Crystal; Symmetry; Functional; Total magnetic moment per atom [μB per atom]
TaW2MoTcO15; R3c; DFT-r2SCAN; 0.0